In₂TaVO₈ [Amm2, #38] by PET-OMAD-S (machine-learned potential) => K_0 75 GPa